Relaxed structures from a DFT study of interstitial O near the interface of amorphous HfO2 on amorphous InGa3Zn2O8

They can include metastable forms and reference structures, such as a clean host or a free molecule. Learned potentials proposed many of the starting structures, and made any amorphous part.

A periodic cell (Ga30Hf40In10O161Zn20, charge -2), relaxed in r2SCAN:
261
Lattice="11 0 0 0 11 0 0 0 25.96" pbc="T T T"
O 6.295 8.369 0.009
Ga 0.903 4.824 0.168
O 0.658 1.325 0.38
Ga 1.818 9.353 0.554
O 4.294 10.99 0.669
O 4.524 5.74 0.767
O 0.498 8.088 0.846
O 10.296 5.828 0.933
O 3.453 8.454 0.915
Zn 4.784 1.888 0.987
In 9.755 2.448 1.092
O 7.711 9.954 1.307
Zn 7.303 0.851 1.699
O 1.843 5.51 1.663
O 7.189 5.857 1.7
Zn 7.08 7.969 1.785
In 9.797 9.797 1.812
O 1.064 10.372 1.946
Ga 1.417 1.302 2.126
O 6.224 2.635 2.147
Zn 5.7 4.582 2.071
Ga 4.505 9.786 2.1
O 3.172 2.037 2.189
Ga 0.516 6.769 2.257
O 0.595 3.043 2.379
O 9.016 7.769 2.354
O 9.352 0.859 2.462
Ga 8.892 5.626 2.542
In 3.475 6.774 2.469
O 8.905 3.733 2.563
Zn 2.64 3.851 2.709
O 5.234 8.098 2.869
O 5.778 0.077 2.974
O 1.714 7.86 3.148
O 4.236 4.92 3.396
O 3.357 10.18 3.498
Zn 7.539 2.893 3.639
O 10.59 5.809 3.553
Zn 4.065 1.033 3.73
Ga 1.51 9.674 3.726
Ga 0.148 4.076 3.879
O 10.283 9.653 3.972
O 1.166 0.784 4.058
O 8.17 6.059 4.304
In 10.069 0.811 4.497
In 9.035 7.971 4.505
Ga 6.739 10.693 4.476
O 1.882 4.288 4.558
Ga 5.427 7.936 4.731
O 7.088 8.928 4.702
O 7.999 1.033 4.924
O 3.455 6.932 4.883
O 10.22 2.99 5.034
O 6.576 3.592 5.11
Ga 3.44 5.081 5.178
O 3.672 2.034 5.267
Ga 7.189 5.222 5.571
O 1.576 9.336 5.572
O 5.889 6.493 5.728
O 5.832 0.3 5.955
In 1.868 1.337 6
Ga 2.724 8.06 6.122
Zn 5.017 2.98 6.229
O 4.534 8.748 6.336
O 10.78 0.379 6.537
O 9.681 7.953 6.48
Zn 10.982 9.361 6.68
Ga 7.423 1.191 6.763
Ga 10.381 3.457 6.809
O 4.041 4.614 6.861
Ga 4.684 10.453 7.095
O 1.006 2.721 7.301
O 7.892 5.241 7.294
O 10.475 5.213 7.267
O 2.96 0.067 7.358
Zn 5.569 7.232 7.435
O 6.282 2.38 7.589
O 9.041 2.372 7.584
Ga 9.047 6.678 7.659
O 1.942 7.513 7.685
O 8.272 10.817 7.749
Ga 9.896 0.661 8.215
O 7.324 7.723 8.233
Zn 0.831 5.945 8.298
O 0.293 9.914 8.646
O 5.723 10.513 8.587
In 7.626 3.675 8.735
Ga 7.358 9.512 8.836
Ga 4.125 4.723 8.875
O 4.458 6.748 8.922
Ga 2.119 10.414 8.88
Zn 1.73 2.692 9.005
O 3.722 2.889 9.063
Zn 5.419 1.611 9.211
O 10.112 6.948 9.252
Ga 2.755 7.474 9.424
O 5.956 4.748 9.514
O 3.397 9.258 9.52
O 2.271 5.548 9.555
O 1.896 0.827 9.978
O 9.89 1.105 10.043
Ga 10.615 8.765 10.01
O 7.101 2.162 10.148
O 8.847 9.468 10.095
In 6.293 6.735 10.176
O 8.736 4.287 10.493
O 1.258 7.94 10.549
O 6.314 8.94 10.475
Ga 4.747 9.976 10.679
O 4.719 0.786 10.78
O 1.178 3.214 10.751
Ga 9.474 5.958 10.813
Ga 8.278 1.07 11.008
Zn 0.465 0.489 11.179
In 3.257 2.16 11.226
O 8.106 7.047 11.181
O 3.675 4.244 11.361
Ga 1.886 4.931 11.437
O 10.91 5.286 11.711
Ga 7.849 8.978 11.667
Zn 7.313 3.64 11.771
O 10.977 9.652 11.807
O 5.207 6.692 11.934
In 10.36 3.145 12.059
O 7.57 10.85 12.174
O 4.315 9.457 12.377
O 8.478 2.21 12.517
Ga 4.796 5.055 12.529
Ga 1.076 8.104 12.484
O 2.117 6.498 12.697
O 0.141 1.309 12.879
O 2.853 1.281 13.06
O 5.988 3.784 13.079
O 1.628 4.035 13.147
Zn 5.577 8.201 13.15
O 10.565 7.464 13.396
O 7.468 8.464 13.361
Zn 10.323 10.339 13.48
Zn 3.277 10.438 13.59
O 8.88 5.303 13.663
Hf 0.141 5.525 13.877
O 2.075 8.716 14.037
Hf 7.374 0.858 14.114
Hf 1.561 2.356 14.16
Zn 8.625 7.171 14.184
O 10.543 3.524 14.26
O 4.197 5.301 14.275
Hf 3.137 6.993 14.603
O 8.859 10.736 14.687
O 5.635 1.845 14.924
O 4.922 7.927 14.943
O 0.294 10.491 15.112
Hf 5.193 3.798 15.199
O 8.441 2.137 15.335
O 1.649 5.776 15.258
O 6.214 10.466 15.268
Hf 8.852 4.211 15.428
O 3.099 2.99 15.511
O 3.153 10.685 15.505
O 6.892 4.912 15.637
O 10.157 5.79 15.765
O 0.8 1.783 15.969
O 8.048 7.765 16.049
Hf 9.982 0.85 16.063
Hf 1.544 9.414 16.163
Hf 4.773 0.534 16.308
Hf 6.267 8.673 16.338
O 2.751 7.669 16.57
O 0.049 8.024 16.795
Hf 0.733 6.087 17.039
O 0.189 3.951 17.111
O 5.241 3.904 17.21
Hf 1.972 2.923 17.266
O 8.513 4.289 17.514
O 10.029 10.355 17.492
O 5.523 7.151 17.565
O 4.897 9.759 17.619
O 6.138 1.15 17.701
Hf 9.174 8.38 17.684
Hf 6.822 5.485 17.753
O 3.581 1.659 17.867
O 9.595 1.791 17.865
O 7.467 9.529 17.932
O 2.305 4.836 18.034
O 2.164 9.996 17.951
Hf 3.715 8.063 18.384
O 8.244 6.763 18.648
O 1.127 1.673 18.744
Hf 10.058 3.618 18.751
Hf 5.331 2.721 18.864
O 10.801 5.733 18.887
O 1.739 7.492 19.04
Hf 10.197 0.397 19.22
Hf 6.577 10.891 19.254
Hf 2.738 0.389 19.358
O 6.171 4.633 19.47
O 10.144 8.362 19.54
O 3.928 6.423 19.659
O 7.016 2.016 19.864
Hf 1.838 5.587 19.898
O 4.722 0.881 20.021
O 3.47 9.38 20.055
O 8.475 10.744 20.119
O 8.87 4.481 20.177
O 0.829 10.684 20.243
O 0.782 3.878 20.292
O 9.885 2.051 20.447
O 4.186 3.384 20.434
Hf 9.471 6.434 20.38
Hf 0.939 8.684 20.507
O 6.225 9.697 20.937
Hf 4.796 5.274 21.135
O 2.429 1.504 21.183
Hf 7.699 3.234 21.273
O 0.416 6.73 21.291
O 8.103 7.629 21.333
Hf 0.623 2.268 21.444
O 2.716 5.561 21.734
Hf 8.167 9.575 21.81
Hf 4.446 8.994 21.852
Hf 4.264 1.956 22.002
O 6.671 4.858 22.002
O 5.341 7.127 22.023
O 10.294 9.389 21.965
O 2.341 8.396 22.101
O 6.27 2.113 22.52
O 9.149 5.622 22.453
O 4.305 10.91 22.538
O 8.744 2.744 22.949
O 4.272 3.924 22.898
Hf 7.265 6.627 22.934
Hf 1.682 6.735 23.043
O 0.52 3.421 23.093
O 0.454 0.898 23.219
O 7.193 8.685 23.475
O 8.701 10.725 23.493
Hf 10.701 10.126 23.741
Hf 9.719 4.311 23.828
O 3.212 1.671 24.029
O 0.413 8.188 23.99
O 4.281 8.877 24.028
Hf 7.138 2.191 24.4
O 3.131 6.317 24.409
O 0.345 5.759 24.488
O 5.815 5.929 24.489
Hf 1.303 2.131 24.639
Hf 3.962 10.82 24.557
O 6.107 0.288 24.713
O 8.49 6.627 24.722
Hf 4.171 4.449 24.759
O 8.069 3.936 25.026
O 1.942 10.292 24.959
Hf 7.519 9.912 25.126
O 5.458 2.991 25.41
Hf 10.231 7.326 25.37
Hf 4.647 7.419 25.368
O 10.711 3.473 25.516
O 2.361 3.789 25.464
O 9.624 9.392 25.5
Zn 7.261 5.481 25.801
O 8.242 1.302 25.901

A periodic cell (Ga30Hf40In10O161Zn20, charge -2), relaxed in r2SCAN:
261
Lattice="11 0 0 0 11 0 0 0 25.96" pbc="T T T"
O 6.337 8.344 -0.002
Ga 0.899 4.824 0.19
O 0.653 1.32 0.364
Ga 1.835 9.33 0.552
O 4.532 5.734 0.744
O 4.304 10.988 0.659
O 0.605 7.986 0.774
O 10.292 5.812 0.937
O 3.485 8.455 0.912
Zn 4.775 1.891 0.995
In 9.729 2.458 1.089
O 7.687 9.961 1.323
Zn 7.285 0.864 1.722
O 1.853 5.495 1.68
O 7.194 5.87 1.708
Zn 7.088 7.972 1.802
In 9.775 9.835 1.827
O 1.026 10.346 1.913
Ga 1.4 1.3 2.118
O 6.224 2.633 2.143
Zn 5.719 4.588 2.112
Ga 4.511 9.79 2.107
O 3.159 2.033 2.177
Ga 0.514 6.757 2.258
O 9.053 7.783 2.326
O 0.578 3.041 2.371
O 9.328 0.881 2.467
In 3.473 6.78 2.478
O 8.88 3.725 2.562
Ga 8.888 5.609 2.564
Zn 2.653 3.847 2.713
O 5.239 8.097 2.869
O 5.765 0.083 2.996
O 1.698 7.863 3.145
O 4.242 4.932 3.39
O 3.326 10.186 3.466
O 10.588 5.794 3.551
Zn 4.046 1.028 3.731
Zn 7.538 2.89 3.667
Ga 1.476 9.677 3.719
Ga 0.169 4.071 3.893
O 1.158 0.779 4.028
O 10.284 9.679 3.958
O 8.158 6.071 4.305
In 10.068 0.832 4.516
O 1.905 4.29 4.546
In 9.041 7.981 4.484
Ga 6.744 10.72 4.501
Ga 5.456 7.933 4.732
O 7.099 8.949 4.669
O 8.001 1.072 4.937
O 3.463 6.939 4.879
O 10.243 2.994 5.053
O 6.552 3.65 5.079
Ga 3.452 5.089 5.188
O 3.672 2.012 5.277
Ga 7.221 5.234 5.628
O 1.57 9.354 5.567
O 5.91 6.507 5.753
O 5.856 0.323 5.982
In 1.868 1.283 5.996
Ga 2.734 8.084 6.113
Zn 5.036 2.968 6.224
O 4.552 8.766 6.312
O 9.672 7.982 6.429
O 10.796 0.389 6.535
Zn 10.968 9.372 6.698
Ga 7.458 1.226 6.807
Ga 10.443 3.477 6.832
O 4.051 4.602 6.859
Ga 4.704 10.456 7.098
O 10.541 5.234 7.226
O 1.057 2.693 7.3
O 7.936 5.248 7.349
O 2.974 0.042 7.366
Zn 5.576 7.282 7.445
O 6.33 2.445 7.57
O 9.124 2.406 7.651
Ga 9.091 6.707 7.661
O 1.992 7.573 7.697
O 8.328 10.841 7.744
O 7.33 7.772 8.227
Ga 9.936 0.695 8.268
Zn 0.781 6.045 8.373
O 5.745 10.514 8.585
O 0.284 9.986 8.676
Ga 7.385 9.553 8.844
In 7.702 3.67 8.875
Ga 4.193 4.705 8.853
O 4.498 6.725 8.934
Ga 2.147 10.356 8.882
Zn 1.855 2.615 8.96
O 3.814 2.853 9.058
O 10.224 7.121 9.071
Zn 5.474 1.566 9.197
Ga 2.797 7.461 9.424
O 6.004 4.739 9.504
O 3.46 9.237 9.523
O 2.284 5.556 9.556
O 7.237 1.923 9.94
O 1.987 0.755 10.015
Ga 10.569 8.72 9.956
O 9.967 1.184 10.149
In 6.392 6.718 10.126
O 8.845 9.609 10.118
O 1.301 8 10.544
O 6.339 8.921 10.5
O 1.308 3.135 10.715
Ga 4.774 9.941 10.716
O 4.81 0.753 10.836
O 8.705 4.27 10.761
Ga 8.259 0.989 11.048
O 8.258 7.144 11.003
Zn 0.54 0.339 11.163
In 3.333 2.118 11.236
O 3.728 4.225 11.321
Ga 1.933 4.865 11.37
O 10.989 5.085 11.707
Ga 9.318 5.905 11.72
Ga 7.886 8.955 11.677
In 10.371 2.99 11.756
O 10.912 9.584 11.864
O 5.414 6.597 11.953
Zn 7.544 3.831 12.315
O 7.56 10.785 12.256
Ga 1.033 8.037 12.431
O 4.327 9.336 12.396
Ga 4.821 5.012 12.517
O 8.454 2.108 12.584
O 2.106 6.433 12.704
O 0.149 1.278 12.821
O 2.866 1.184 13.049
O 5.887 3.657 13.146
O 10.449 7.172 13.1
O 1.79 3.93 13.162
Zn 5.666 8.125 13.16
O 8.651 5.22 13.415
O 7.57 8.342 13.369
Zn 10.285 10.447 13.464
Zn 3.297 10.35 13.578
Hf 0.343 5.35 13.83
O 1.962 8.64 14.033
Hf 7.362 0.847 14.126
Hf 1.551 2.25 14.112
O 10.544 3.524 14.182
O 4.213 5.316 14.263
Zn 8.749 7.166 14.353
Hf 3.148 6.998 14.602
O 8.838 10.726 14.745
O 4.918 7.927 14.94
O 5.642 1.813 14.975
O 0.28 10.51 15.104
Hf 5.145 3.765 15.193
O 1.705 5.718 15.281
O 6.182 10.434 15.273
O 8.461 2.147 15.355
Hf 8.86 4.181 15.433
O 3.109 2.932 15.507
O 10.129 5.829 15.543
O 3.132 10.633 15.483
O 6.919 4.872 15.594
O 0.772 1.794 15.956
Hf 9.966 0.843 16.095
O 8.024 7.727 16.116
Hf 1.511 9.415 16.164
Hf 4.742 0.511 16.314
Hf 6.242 8.67 16.357
O 2.713 7.67 16.561
O 10.986 8.004 16.763
O 0.129 3.986 17.025
Hf 0.684 6.083 17
Hf 1.948 2.931 17.231
O 5.256 3.91 17.203
O 8.54 4.315 17.463
O 10.038 10.357 17.526
O 5.495 7.13 17.56
O 4.858 9.728 17.601
O 6.1 1.127 17.717
Hf 6.813 5.489 17.732
Hf 9.144 8.403 17.739
O 3.552 1.675 17.87
O 9.565 1.8 17.889
O 2.141 10.024 17.936
O 2.249 4.844 18.006
O 7.44 9.544 17.956
Hf 3.686 8.063 18.381
O 1.09 1.712 18.723
Hf 10.076 3.621 18.748
O 8.221 6.764 18.665
O 10.78 5.744 18.848
Hf 5.321 2.731 18.862
O 1.713 7.514 19.033
Hf 10.188 0.417 19.25
Hf 6.571 10.918 19.299
Hf 2.716 0.41 19.362
O 6.148 4.657 19.445
O 3.892 6.419 19.65
O 10.13 8.361 19.556
O 7.007 2.026 19.865
Hf 1.821 5.609 19.884
O 4.705 0.883 20.026
O 3.454 9.387 20.048
O 8.839 4.466 20.112
O 8.473 10.755 20.143
O 0.83 10.694 20.23
O 0.746 3.903 20.274
O 4.184 3.387 20.431
Hf 9.459 6.415 20.375
O 9.872 2.067 20.48
Hf 0.93 8.692 20.527
O 6.229 9.711 20.977
Hf 4.781 5.274 21.131
O 2.406 1.547 21.17
Hf 7.716 3.232 21.289
O 0.409 6.726 21.275
O 8.114 7.628 21.333
Hf 0.605 2.314 21.477
O 2.697 5.55 21.721
Hf 8.183 9.569 21.836
Hf 4.431 8.997 21.853
Hf 4.251 1.965 22.012
O 6.661 4.848 21.982
O 5.345 7.13 22.008
O 10.311 9.415 21.964
O 2.333 8.386 22.104
O 9.137 5.565 22.381
O 6.264 2.11 22.509
O 4.261 10.913 22.526
O 4.268 3.935 22.898
Hf 7.271 6.608 22.919
O 8.724 2.77 22.989
Hf 1.673 6.716 23.05
O 0.493 3.458 23.108
O 0.456 0.911 23.219
O 7.273 8.646 23.512
O 8.72 10.722 23.511
Hf 10.719 10.131 23.759
Hf 9.667 4.368 23.89
O 3.197 1.675 24.027
O 0.374 8.171 23.96
O 4.31 8.881 24.019
Hf 7.126 2.171 24.406
O 3.147 6.33 24.389
O 0.352 5.758 24.498
O 5.836 5.926 24.476
Hf 1.288 2.159 24.641
Hf 3.948 10.82 24.555
O 6.095 0.268 24.677
O 8.562 6.449 24.665
Hf 4.172 4.454 24.771
O 1.936 10.258 24.943
O 8.059 3.879 25.111
Hf 7.526 9.932 25.152
O 5.442 2.973 25.397
Hf 10.233 7.326 25.383
Hf 4.67 7.42 25.369
O 10.705 3.474 25.523
O 2.359 3.802 25.462
O 9.637 9.375 25.531
Zn 7.243 5.458 25.818
O 8.225 1.24 25.887

A periodic cell (Ga30Hf40In10O161Zn20), relaxed in r2SCAN:
261
Lattice="11 0 0 0 11 0 0 0 25.96" pbc="T T T"
O 6.302 8.389 0.012
Ga 0.874 4.843 0.197
O 0.626 1.321 0.363
Ga 1.82 9.345 0.552
O 4.519 5.742 0.74
O 4.285 10.986 0.658
O 0.559 8.03 0.81
O 10.28 5.829 0.95
O 3.46 8.457 0.915
Zn 4.77 1.888 0.983
In 9.725 2.444 1.083
O 7.702 9.959 1.333
Zn 7.284 0.856 1.719
O 1.838 5.506 1.684
O 7.183 5.868 1.717
Zn 7.088 7.973 1.793
In 9.788 9.819 1.832
O 1.034 10.36 1.928
Ga 1.398 1.296 2.113
O 6.223 2.619 2.139
Zn 5.716 4.574 2.093
Ga 4.506 9.774 2.093
O 3.154 2.025 2.166
Ga 0.512 6.773 2.272
O 9.046 7.78 2.341
O 0.584 3.035 2.367
O 9.338 0.869 2.469
Ga 8.895 5.617 2.543
In 3.47 6.768 2.467
O 8.898 3.729 2.554
Zn 2.632 3.838 2.69
O 5.236 8.081 2.86
O 5.773 0.06 2.979
O 1.707 7.862 3.161
O 4.237 4.898 3.372
O 3.342 10.174 3.471
Zn 7.556 2.876 3.63
O 10.592 5.8 3.563
Zn 4.059 1.018 3.695
Ga 1.502 9.674 3.724
Ga 0.158 4.066 3.875
O 1.169 0.769 4.045
O 10.301 9.656 3.988
O 8.179 6.056 4.308
In 10.085 0.811 4.505
In 9.067 7.956 4.499
Ga 6.758 10.667 4.465
O 1.892 4.259 4.552
Ga 5.466 7.888 4.709
O 7.113 8.901 4.685
O 8.024 1 4.934
O 3.468 6.894 4.864
O 10.225 2.978 5.029
O 6.586 3.59 5.075
O 3.686 1.993 5.247
Ga 3.455 5.045 5.152
Ga 7.221 5.196 5.582
O 1.611 9.344 5.583
O 5.907 6.457 5.734
O 5.873 0.268 5.957
In 1.898 1.278 5.989
Ga 2.747 8.039 6.089
Zn 5.064 2.914 6.163
O 4.561 8.712 6.303
O 9.736 7.925 6.466
O 10.822 0.366 6.559
Zn 0.002 9.359 6.674
Ga 7.47 1.137 6.771
Ga 10.427 3.426 6.799
O 4.064 4.545 6.826
Ga 4.73 10.401 7.069
O 1.063 2.7 7.276
O 7.947 5.178 7.304
O 10.535 5.182 7.256
O 3.026 0.047 7.369
Zn 5.642 7.276 7.414
O 6.316 2.35 7.544
O 9.108 2.348 7.606
Ga 9.111 6.624 7.617
O 2.011 7.477 7.678
O 8.342 10.786 7.78
Ga 9.945 0.674 8.244
Zn 0.93 5.905 8.231
O 7.405 7.672 8.222
O 5.779 10.386 8.558
Ga 4.222 4.696 8.75
O 0.37 9.881 8.663
In 7.659 3.599 8.765
Ga 7.443 9.451 8.833
Zn 1.839 2.657 8.947
O 4.53 6.709 8.879
Ga 2.194 10.373 8.874
Zn 5.521 1.472 9.138
O 3.807 2.881 9.097
O 10.192 6.917 9.21
Ga 2.828 7.429 9.407
O 5.992 4.68 9.517
O 2.356 5.514 9.551
O 3.445 9.206 9.552
O 1.984 0.804 9.966
O 7.221 1.945 9.974
Ga 10.69 8.717 9.99
O 9.975 1.086 10.11
In 6.342 6.663 10.149
O 8.927 9.394 10.12
O 8.836 4.178 10.535
O 6.409 8.85 10.476
O 1.319 7.885 10.572
O 4.849 0.688 10.742
O 1.224 3.199 10.679
Ga 9.565 5.899 10.698
Ga 4.841 9.878 10.679
Ga 8.28 0.953 11.007
In 3.409 2.079 11.137
Zn 0.583 0.398 11.172
O 8.162 6.904 11.167
Ga 1.883 4.884 11.364
O 3.576 4.118 11.592
O 10.978 5.28 11.667
Ga 7.933 8.849 11.678
In 10.424 2.998 11.777
O 0.042 9.626 11.844
O 5.241 6.617 11.914
Zn 7.568 3.787 12.092
O 7.638 10.717 12.211
O 4.449 9.328 12.381
O 8.463 2.084 12.504
Ga 4.804 5.011 12.55
Ga 1.13 8.1 12.468
O 2.084 6.382 12.762
O 2.99 1.094 12.909
O 0.17 1.295 12.87
O 6.016 3.787 13.136
Zn 5.702 8.065 13.178
O 1.352 3.79 13.298
O 10.595 7.422 13.358
O 7.603 8.281 13.374
Zn 10.324 10.468 13.445
O 8.713 4.77 13.563
Zn 3.433 10.292 13.592
O 9.92 3.927 13.771
Hf 0.265 5.544 13.813
O 2.102 8.672 14.026
Hf 7.384 0.86 14.075
Hf 1.783 2.078 14.113
O 4.205 5.285 14.314
Zn 8.963 7.494 14.482
Hf 3.157 6.973 14.656
O 8.845 10.739 14.716
O 5.703 1.868 14.945
O 4.926 7.914 14.949
O 0.287 10.531 15.115
Hf 5.235 3.808 15.227
O 6.156 10.472 15.226
O 8.497 2.173 15.322
O 1.627 5.742 15.293
O 3.051 10.819 15.42
O 3.17 2.883 15.481
O 10.029 5.879 15.533
Hf 8.815 4.18 15.707
O 6.94 4.949 15.709
O 0.675 1.936 15.803
Hf 9.955 0.85 16.087
O 8.025 7.853 16.139
Hf 1.52 9.424 16.155
Hf 4.728 0.58 16.291
Hf 6.206 8.737 16.37
O 2.705 7.686 16.566
O 10.956 8.041 16.76
O 10.96 4.021 16.966
Hf 0.599 6.107 17.017
Hf 1.881 2.966 17.179
O 5.21 3.972 17.231
O 4.773 9.779 17.507
O 9.989 10.38 17.521
O 5.47 7.201 17.603
O 6.052 1.171 17.715
O 8.42 4.298 17.664
Hf 6.745 5.558 17.848
Hf 9.099 8.467 17.789
O 3.506 1.747 17.855
O 9.547 1.831 17.873
O 2.111 10.069 17.903
O 2.142 4.842 17.97
O 7.375 9.591 17.995
Hf 3.652 8.09 18.399
O 1.056 1.756 18.627
O 8.186 6.804 18.694
Hf 10.066 3.632 18.836
Hf 5.265 2.767 18.877
O 10.736 5.75 18.867
O 1.679 7.542 19.032
Hf 10.159 0.443 19.241
Hf 2.692 0.458 19.338
Hf 6.552 10.989 19.335
O 6.118 4.676 19.524
O 3.841 6.405 19.633
O 10.109 8.39 19.577
O 6.97 2.066 19.864
Hf 1.791 5.635 19.895
O 4.667 0.919 20.012
O 3.441 9.423 20.027
O 8.856 4.49 20.213
O 0.815 10.728 20.19
O 8.459 10.798 20.153
O 0.741 3.91 20.284
Hf 9.438 6.456 20.426
O 9.886 2.084 20.46
O 4.141 3.42 20.451
Hf 0.907 8.731 20.542
O 6.21 9.773 20.993
O 2.368 1.575 21.143
Hf 4.731 5.309 21.183
Hf 7.626 3.291 21.308
O 0.392 6.748 21.277
O 8.078 7.672 21.339
Hf 0.578 2.328 21.515
O 2.661 5.583 21.732
Hf 8.165 9.61 21.849
Hf 4.407 9.04 21.855
Hf 4.201 2.003 22.032
O 6.619 4.897 22.032
O 5.309 7.176 22.001
O 10.306 9.448 21.969
O 2.312 8.419 22.097
O 9.115 5.655 22.436
O 6.216 2.145 22.518
O 4.227 10.952 22.525
O 4.227 3.972 22.915
Hf 7.248 6.661 22.95
O 8.691 2.815 22.964
O 0.471 3.489 23.125
Hf 1.649 6.75 23.07
O 0.442 0.94 23.225
O 7.245 8.692 23.519
O 8.71 10.755 23.517
Hf 10.709 10.155 23.774
Hf 9.645 4.389 23.895
O 3.171 1.704 24.027
O 0.36 8.195 23.972
O 4.288 8.91 24.014
Hf 7.102 2.193 24.409
O 3.119 6.358 24.4
O 0.328 5.782 24.509
O 5.81 5.963 24.481
Hf 3.929 10.846 24.556
O 6.075 0.296 24.681
Hf 1.267 2.186 24.657
O 8.518 6.511 24.712
Hf 4.146 4.483 24.799
O 1.916 10.276 24.945
O 8.039 3.902 25.107
Hf 7.515 9.965 25.164
O 5.423 2.997 25.403
Hf 10.212 7.348 25.395
Hf 4.65 7.454 25.366
O 10.682 3.493 25.528
O 2.337 3.82 25.48
O 9.626 9.401 25.528
Zn 7.214 5.474 25.822
O 8.205 1.253 25.886
